Relaxed structures from a DFT study of Ge on Ga's site at the Ga core of the 90° Shockley partial in GaAs (F-43m)

They can include metastable forms and reference structures, such as a clean host or a free molecule. Learned potentials proposed many of the starting structures, and made any amorphous part.

The defect in the dipole's cell (As288Ga287Ge, charge +2, net moment 1 μB), relaxed in r2SCAN:
576
Lattice="19.6274 -19.6999 0.0151 21.968 19.6999 -0.0305 0 0 16.0337" pbc="T T T"
Ga 22.71 -15.983 0.014
As 15.678 -13.53 0.01
As 22.62 -13.532 0.007
Ga 17.997 -12.706 0.011
As 10.98 -10.257 0.02
As 17.967 -10.247 0.008
Ga 20.285 -9.43 0.007
As 20.322 -6.973 0.007
As 27.201 -6.989 0
Ga 22.64 -6.153 0.004
Ga 29.505 -6.2 0.019
Ga 8.592 -6.131 0.013
Ga 15.701 -6.141 0.003
As 8.503 -3.665 0.009
As 15.824 -3.682 0.001
As 22.762 -3.693 0.002
As 29.562 -3.743 0.012
Ga 3.807 -2.873 0.01
Ga 18.186 -2.867 0.005
Ga 25.082 -2.864 -0.006
As 18.51 -0.421 0.013
Ga 1.107 0.421 0.008
Ga 7.902 0.428 0.036
Ga 20.841 0.422 -0.009
As 35.445 2.825 0.002
As 21.138 2.869 -0.002
As 14.361 3 -0.008
Ga 23.471 3.706 -0.006
Ga 37.754 3.713 -0.014
Ga 16.647 3.755 -0.001
As 30.601 6.101 0.029
As 16.711 6.188 0.006
As 23.581 6.161 -0.003
Ga 19.007 6.992 -0.003
Ga 25.911 6.971 0.001
Ga 32.937 6.952 -0.002
As 12.135 9.417 -0.013
As 19.024 9.438 0.002
As 25.946 9.433 -0.003
Ga 14.433 10.209 0.026
Ga 21.322 10.263 -0.008
Ga 28.271 10.251 0.008
As 21.282 12.719 -0.012
As 28.245 12.719 -0.008
Ga 16.69 13.464 -0.01
Ga 23.584 13.539 -0.015
As 23.473 15.997 -0.026
Ga 18.85 16.798 -0.022
As 3.461 -0.417 0.054
Ga 30.585 3.616 0.083
As 14.405 12.646 0.068
Ga 31.873 -3.016 0.215
Ga 13.897 0.618 0.258
As 32.432 -0.626 0.724
Ga 11.638 0.642 1.253
As 34.726 -0.618 1.739
Ga 12.173 -6.054 1.947
As 12.228 -3.562 1.861
As 28.788 -0.477 1.948
Ga 24.322 0.426 1.933
As 10.977 2.948 1.884
Ga 8.703 7.021 1.946
As 16.982 -16.815 2.009
Ga 19.282 -15.98 2.014
As 19.168 -13.53 2.011
As 26.049 -13.506 1.994
Ga 14.468 -12.745 2.015
Ga 21.47 -12.706 2.01
As 14.465 -10.262 2.009
As 21.438 -10.255 2.007
As 28.307 -10.252 1.99
Ga 30.618 -9.504 2.002
Ga 9.815 -9.4 2.027
Ga 16.799 -9.432 2.015
Ga 23.74 -9.433 2.007
As 30.607 -7.079 2.008
As 16.838 -6.964 2.02
As 23.769 -6.983 2.006
As 9.826 -6.904 2.012
Ga 19.176 -6.152 2.013
Ga 26.073 -6.173 2.001
As 5.019 -3.681 2.021
As 19.302 -3.692 2.018
As 26.165 -3.718 1.998
Ga 35.107 -3.037 2.007
Ga 21.642 -2.86 2.003
Ga 28.469 -2.933 2.012
Ga 14.675 -2.816 1.985
As 21.965 -0.412 1.986
Ga 17.474 0.42 2.046
Ga 39.278 0.433 1.966
As 4.237 2.877 1.999
As 17.71 2.872 2.007
As 24.634 2.871 1.987
Ga 34.153 3.572 2.007
Ga 20.019 3.7 2.005
Ga 27.008 3.667 1.997
Ga 6.487 3.758 1.963
Ga 13.221 3.839 1.963
As 27.087 6.136 1.999
As 34.1 6.072 1.994
As 20.126 6.154 2.003
As 13.275 6.25 2.001
Ga 29.435 6.937 2.039
Ga 15.582 6.992 2.01
Ga 22.436 6.985 2.002
As 15.584 9.425 2.026
As 22.471 9.443 2
As 29.461 9.426 2.012
Ga 17.875 10.243 2.007
Ga 24.785 10.264 1.999
As 17.835 12.69 2.006
As 24.758 12.726 1.993
Ga 20.119 13.524 1.994
Ga 27.074 13.554 1.998
As 20.009 15.978 1.981
Ga 22.287 16.816 1.978
As 21.972 19.274 1.978
Ga 32.892 -6.301 2.115
Ga 7.337 -2.827 2.055
As 15.165 -0.399 2.078
Ga 4.623 0.434 2.051
As 31.707 2.77 2.136
As 32.855 -3.871 2.24
As 7.015 -0.365 2.16
Ga 31.032 0.396 2.453
As 11.643 -0.353 3.615
Ga 11.144 -2.769 3.916
As 38.083 -0.429 3.91
Ga 27.642 0.403 3.902
Ga 35.694 0.415 3.876
Ga 9.885 3.825 3.911
As 9.852 6.246 3.942
As 20.44 -16.821 4.015
Ga 22.723 -15.981 4.016
As 15.675 -13.542 4.013
As 22.617 -13.536 4.013
Ga 17.996 -12.715 4.013
Ga 24.906 -12.716 4.009
As 10.979 -10.265 4.025
As 17.97 -10.257 4.013
As 24.866 -10.274 4.009
Ga 27.16 -9.473 3.998
Ga 13.301 -9.392 4.004
Ga 20.288 -9.438 4.012
As 20.326 -6.982 4.011
As 27.158 -7.042 4.006
As 13.321 -6.899 3.983
Ga 29.468 -6.333 4.011
Ga 22.641 -6.157 4.008
Ga 15.679 -6.112 4.021
Ga 8.665 -6.035 4.024
As 29.459 -3.919 4.001
As 36.24 -3.767 4.03
As 22.759 -3.701 4.004
As 15.773 -3.645 4.031
As 8.682 -3.524 4.024
Ga 3.787 -2.888 4.016
Ga 18.159 -2.85 4.018
Ga 25.073 -2.877 3.998
As 3.455 -0.429 4.011
As 25.342 -0.424 3.973
Ga 1.129 0.427 3.992
Ga 20.866 0.421 4.022
As 28.147 2.826 4.024
As 14.277 2.887 3.957
As 21.151 2.871 4.004
As 35.416 2.857 3.994
As 7.604 3.006 3.99
Ga 16.586 3.692 4.005
Ga 23.485 3.702 3.996
Ga 37.752 3.701 3.975
As 16.681 6.144 4.014
As 23.594 6.162 4
Ga 32.938 6.94 4.007
Ga 12.145 7.029 4.004
Ga 18.984 6.964 4.006
Ga 25.924 6.982 4.001
As 19.013 9.415 4.007
As 12.132 9.451 4.01
As 25.967 9.452 3.999
Ga 14.443 10.199 4.038
Ga 21.311 10.249 4.004
Ga 28.297 10.287 4.008
As 21.273 12.706 3.999
As 28.3 12.773 3.996
Ga 16.692 13.483 4.018
Ga 23.574 13.528 3.994
As 23.459 15.984 3.984
Ga 18.855 16.818 3.978
As 18.51 -0.407 4.077
Ga 13.997 0.43 4.054
Ga 30.568 3.608 4.131
As 30.594 6.095 4.071
As 14.425 12.626 4.079
Ga 31.668 -3.044 4.243
Ga 8.012 0.615 4.219
As 31.151 -0.64 4.771
Ga 10.4 0.633 5.457
As 28.848 -0.624 5.762
As 34.778 -0.481 5.923
Ga 39.252 0.423 5.925
As 10.944 2.969 5.918
As 16.96 -16.823 6.013
Ga 19.268 -15.991 6.016
As 19.159 -13.538 6.02
As 26.051 -13.503 6.022
Ga 14.505 -12.702 6.017
Ga 21.463 -12.716 6.019
As 21.429 -10.264 6.018
As 28.31 -10.253 6.002
As 14.483 -10.234 6.005
Ga 30.613 -9.477 6.031
Ga 9.815 -9.405 6.03
Ga 16.813 -9.423 6.014
Ga 23.732 -9.446 6.013
As 30.605 -7.05 6.039
As 16.852 -6.964 6.01
As 23.755 -6.997 6.015
As 9.825 -6.91 6.029
Ga 19.186 -6.151 6.013
Ga 26.059 -6.203 6.012
Ga 12.17 -6.062 6.005
As 26.125 -3.758 6.011
As 5.004 -3.704 6.013
As 19.313 -3.696 6.009
As 12.221 -3.567 5.995
Ga 28.424 -3.028 5.986
Ga 7.319 -2.852 6.013
Ga 21.651 -2.865 6.009
Ga 35.08 -2.944 6.016
As 21.978 -0.418 6.018
Ga 4.504 0.439 6.019
Ga 24.3 0.437 5.997
As 4.239 2.888 6.004
As 17.693 2.867 6.013
As 24.617 2.881 6.008
Ga 13.258 3.737 5.981
Ga 20.015 3.69 6.005
Ga 26.974 3.695 6.001
Ga 34.234 3.689 6.036
Ga 6.5 3.761 6.024
As 20.123 6.148 6.009
As 13.26 6.178 5.995
As 27.075 6.156 6.013
As 34.153 6.151 6.009
Ga 8.711 7.014 5.964
Ga 15.563 6.969 6.02
Ga 22.436 6.975 6.004
Ga 29.419 6.965 6.048
As 15.578 9.407 6.04
As 22.47 9.434 6.006
As 29.455 9.444 6.021
Ga 17.874 10.224 6.012
Ga 24.785 10.253 6.004
As 17.842 12.669 6.009
As 24.753 12.715 5.997
Ga 20.12 13.529 6
Ga 27.069 13.535 5.996
As 20.01 15.987 5.987
Ga 22.291 16.824 5.987
As 21.984 19.284 5.96
Ga 32.901 -6.289 6.092
Ga 14.636 -2.782 6.052
As 6.816 -0.417 6.101
Ga 17.312 0.425 6.067
As 31.908 2.822 6.15
As 32.868 -3.856 6.172
As 14.901 -0.329 6.187
Ga 32.551 0.441 6.457
As 10.181 -0.414 7.699
Ga 10.829 -2.816 7.918
As 25.501 -0.422 7.938
Ga 27.896 0.416 7.897
Ga 35.93 0.391 7.878
Ga 9.874 3.804 7.945
As 20.431 -16.823 8.02
Ga 22.714 -15.985 8.018
As 15.677 -13.53 8.025
As 22.622 -13.533 8.022
Ga 17.997 -12.706 8.026
Ga 24.906 -12.687 8.02
As 10.98 -10.257 8.037
As 17.967 -10.247 8.024
As 24.881 -10.243 8.019
Ga 13.312 -9.42 8.013
Ga 20.285 -9.43 8.022
Ga 27.182 -9.434 8.006
As 20.322 -6.973 8.023
As 27.201 -6.989 8.017
As 13.352 -6.944 7.988
Ga 22.64 -6.152 8.02
Ga 29.505 -6.2 8.036
Ga 8.595 -6.136 8.037
Ga 15.701 -6.141 8.015
As 36.23 -3.794 8.003
As 8.509 -3.671 8.039
As 15.827 -3.683 8.007
As 22.761 -3.693 8.018
As 29.562 -3.744 8.029
Ga 3.817 -2.872 8.027
Ga 18.188 -2.867 8.016
Ga 25.081 -2.864 8.01
As 18.517 -0.421 8.016
As 38.228 -0.437 7.959
Ga 1.123 0.424 8.02
Ga 20.845 0.423 8
As 35.445 2.826 8.018
As 7.638 2.893 8.006
As 21.139 2.87 8.013
As 28.183 2.854 7.982
As 14.366 3.004 8.015
Ga 23.472 3.707 8.01
Ga 37.754 3.713 8.001
Ga 16.652 3.758 8.02
As 30.6 6.101 8.046
As 9.844 6.226 7.965
As 16.713 6.191 8.024
As 23.581 6.161 8.014
Ga 12.146 6.994 7.998
Ga 19.01 6.994 8.016
Ga 25.911 6.972 8.018
Ga 32.937 6.952 8.015
As 12.136 9.42 8.005
As 19.026 9.44 8.019
As 25.947 9.434 8.014
Ga 14.434 10.211 8.044
Ga 21.324 10.265 8.01
Ga 28.272 10.251 8.026
As 21.285 12.721 8.006
As 28.247 12.719 8.01
Ga 16.691 13.465 8.007
Ga 23.587 13.542 8.003
As 23.48 16.001 7.993
Ga 18.851 16.798 7.994
As 3.491 -0.413 8.068
Ga 7.921 0.435 8.104
Ga 30.585 3.616 8.1
As 14.406 12.648 8.085
Ga 31.873 -3.017 8.232
Ga 13.899 0.624 8.284
As 32.431 -0.626 8.74
Ga 11.657 0.628 9.321
As 34.726 -0.618 9.754
As 12.248 -3.578 9.873
Ga 24.322 0.426 9.948
As 10.979 2.941 9.912
As 16.982 -16.815 10.023
Ga 19.282 -15.979 10.027
As 19.167 -13.529 10.026
As 26.049 -13.515 10.016
Ga 14.469 -12.745 10.031
Ga 21.468 -12.706 10.022
As 14.465 -10.262 10.025
As 21.437 -10.254 10.023
As 28.305 -10.252 10.008
Ga 30.616 -9.505 10.02
Ga 9.816 -9.403 10.046
Ga 16.799 -9.432 10.03
Ga 23.739 -9.433 10.023
As 30.606 -7.08 10.026
As 16.838 -6.963 10.034
As 23.768 -6.982 10.022
As 9.831 -6.908 10.033
Ga 19.176 -6.151 10.028
Ga 26.072 -6.173 10.018
Ga 12.18 -6.065 9.963
As 5.028 -3.669 10.043
As 19.302 -3.691 10.033
As 26.164 -3.717 10.015
Ga 35.106 -3.037 10.023
Ga 21.641 -2.859 10.019
Ga 28.468 -2.933 10.029
Ga 14.693 -2.814 9.996
As 28.787 -0.477 9.965
As 21.964 -0.411 10
Ga 39.276 0.434 9.976
As 4.22 2.885 10.017
As 17.718 2.871 10.024
As 24.634 2.872 10.003
Ga 34.154 3.572 10.023
Ga 6.471 3.746 9.97
Ga 20.024 3.701 10.022
Ga 27.008 3.667 10.013
Ga 13.224 3.836 9.989
As 27.087 6.136 10.016
As 34.1 6.072 10.01
As 13.275 6.248 10.021
As 20.13 6.155 10.02
Ga 8.7 7.022 9.964
Ga 15.582 6.992 10.029
Ga 22.438 6.987 10.019
As 15.584 9.425 10.043
As 22.474 9.446 10.017
As 29.462 9.426 10.03
Ga 17.875 10.243 10.025
Ga 24.789 10.269 10.017
As 17.835 12.69 10.022
As 24.763 12.732 10.011
Ga 20.119 13.524 10.011
Ga 27.081 13.562 10.016
As 20.008 15.978 9.998
Ga 22.287 16.816 9.993
As 21.971 19.275 9.983
Ga 32.891 -6.301 10.132
Ga 7.357 -2.828 10.097
As 15.203 -0.401 10.08
Ga 4.606 0.448 10.091
Ga 17.498 0.416 10.053
Ga 29.435 6.937 10.056
As 7.007 -0.347 10.236
As 31.707 2.77 10.153
As 32.854 -3.871 10.257
Ga 31.032 0.395 10.469
As 11.745 -0.376 11.639
Ga 11.193 -2.771 11.93
As 38.082 -0.429 11.923
Ga 27.64 0.403 11.919
Ga 35.694 0.415 11.891
Ga 9.872 3.816 11.928
As 20.431 -16.819 12.032
Ga 22.71 -15.973 12.036
As 15.675 -13.541 12.03
As 22.61 -13.531 12.03
Ga 17.995 -12.714 12.029
Ga 24.901 -12.715 12.025
As 10.981 -10.268 12.043
As 17.969 -10.256 12.029
As 24.864 -10.273 12.025
Ga 27.158 -9.472 12.016
Ga 13.304 -9.394 12.022
Ga 20.287 -9.437 12.028
As 20.324 -6.98 12.028
As 27.157 -7.042 12.023
As 13.325 -6.904 12.001
Ga 29.467 -6.333 12.029
Ga 22.639 -6.155 12.025
Ga 15.682 -6.113 12.038
Ga 8.672 -6.033 12.044
As 29.459 -3.919 12.018
As 36.238 -3.768 12.046
As 22.756 -3.699 12.021
As 15.779 -3.646 12.048
As 8.711 -3.514 12.049
Ga 3.78 -2.885 12.034
Ga 25.071 -2.876 12.015
Ga 18.163 -2.85 12.036
As 3.422 -0.429 12.027
As 25.339 -0.423 11.991
Ga 1.106 0.428 12.005
Ga 20.871 0.422 12.039
As 28.147 2.826 12.041
As 14.288 2.874 11.972
As 21.154 2.872 12.021
As 35.417 2.857 12.01
As 7.575 3.005 12.022
Ga 16.589 3.69 12.021
Ga 23.487 3.703 12.012
Ga 37.753 3.701 11.992
As 16.683 6.142 12.03
As 9.842 6.239 11.959
As 23.596 6.164 12.017
Ga 32.939 6.938 12.024
Ga 12.14 7.021 12.021
Ga 18.985 6.964 12.023
Ga 25.926 6.984 12.018
As 12.128 9.445 12.028
As 19.013 9.415 12.023
As 25.969 9.455 12.016
Ga 21.311 10.25 12.021
Ga 28.299 10.29 12.026
As 21.273 12.705 12.015
As 28.305 12.778 12.015
Ga 16.69 13.481 12.034
Ga 23.573 13.528 12.011
As 23.455 15.984 12.001
Ga 18.853 16.818 11.994
As 18.518 -0.407 12.094
Ga 14.053 0.407 12.064
Ga 30.568 3.607 12.148
As 30.595 6.094 12.088
Ga 14.44 10.196 12.055
As 14.423 12.624 12.095
Ga 31.668 -3.044 12.26
Ge 8.089 0.62 12.294
As 31.151 -0.64 12.788
Ga 10.414 0.613 13.384
As 28.847 -0.624 13.778
As 34.78 -0.481 13.94
Ga 39.244 0.422 13.942
As 10.932 2.949 13.922
As 16.957 -16.823 14.031
Ga 19.264 -15.99 14.036
As 19.156 -13.537 14.038
As 26.045 -13.502 14.038
Ga 14.506 -12.702 14.035
Ga 21.46 -12.714 14.039
As 21.428 -10.262 14.036
As 28.308 -10.254 14.018
As 14.483 -10.234 14.024
Ga 30.611 -9.479 14.047
Ga 9.816 -9.407 14.046
Ga 16.814 -9.423 14.033
Ga 23.73 -9.444 14.029
As 16.852 -6.962 14.029
As 23.754 -6.995 14.031
As 9.829 -6.912 14.046
Ga 19.186 -6.15 14.032
Ga 26.058 -6.202 14.029
Ga 12.175 -6.065 14.024
As 26.125 -3.757 14.028
As 5.003 -3.696 14.028
As 19.312 -3.695 14.03
As 12.233 -3.573 14.019
Ga 28.424 -3.028 14.003
Ga 21.65 -2.864 14.028
Ga 35.08 -2.945 14.033
Ga 7.315 -2.834 14.013
As 21.975 -0.417 14.04
Ga 4.446 0.444 14.041
Ga 24.298 0.437 14.017
As 4.217 2.895 14.026
As 17.697 2.866 14.029
As 24.617 2.881 14.026
Ga 13.248 3.72 13.985
Ga 20.017 3.69 14.022
Ga 26.974 3.695 14.018
As 20.125 6.148 14.026
As 13.256 6.165 14.009
As 27.076 6.156 14.03
As 34.154 6.15 14.026
Ga 8.706 7.013 13.981
Ga 15.559 6.962 14.034
Ga 22.437 6.976 14.021
As 22.471 9.435 14.022
As 29.456 9.444 14.038
Ga 17.871 10.22 14.028
Ga 24.786 10.255 14.02
As 17.84 12.666 14.026
As 24.754 12.717 14.014
Ga 20.117 13.527 14.017
Ga 27.07 13.541 14.013
As 20.006 15.985 14.003
Ga 22.285 16.824 14.003
As 21.971 19.284 13.977
As 30.604 -7.052 14.055
Ga 32.9 -6.29 14.109
Ga 14.646 -2.786 14.073
As 6.743 -0.389 14.076
Ga 17.326 0.424 14.089
Ga 34.234 3.688 14.053
Ga 6.475 3.764 14.06
Ga 29.419 6.965 14.064
As 15.575 9.401 14.055
As 32.868 -3.857 14.189
As 14.927 -0.335 14.209
As 31.908 2.822 14.167
Ga 32.552 0.441 14.474
As 10.171 -0.403 15.64
Ga 10.82 -2.802 15.922
Ga 27.896 0.416 15.914
Ga 35.931 0.391 15.897
Ga 9.866 3.798 15.948
As 20.428 -16.823 16.041
Ga 24.903 -12.681 16.036
As 24.88 -10.239 16.034
Ga 13.311 -9.418 16.033
Ga 27.182 -9.434 16.023
As 13.351 -6.941 16.011
As 36.23 -3.795 16.02
As 25.501 -0.422 15.956
As 38.228 -0.437 15.98
As 7.63 2.892 16.02
As 28.184 2.855 15.999
As 9.842 6.222 15.978
Ga 12.144 6.991 16.01
